{"formula": "interstitial N atom at the Σ5 (310)[001] symmetric tilt boundary of fluorite-structured NiSi₂", "case": "one solute atom per 0.92 nm²", "xc": "DFT (PBEsol)", "remark": "not checked against measurements", "lowest segregation energy relative to an interstitial site in bulk NiSi₂ (negative = favored) [eV]": -1.75}
{"formula": "interstitial B at the metastable form of the coincidence interface of Si-terminated NiSi2(111) with O-terminated α-quartz SiO2(0001)", "case": "most stable interstitial site, one solute atom per 0.88 nm², matched at 7:4 surface cells, rotated by 19.1°, SiO2 strained by 2.4% and 2.4%", "xc": "r2SCAN meta-GGA", "remark": "not checked against measurements; an idealized interface, with no sites tried inside the SiO2; the partner has distorted; the clean interface may be only metastable", "segregation energy referenced to an interstitial site in bulk NiSi₂ (negative values favor segregation) [eV]": -3.41}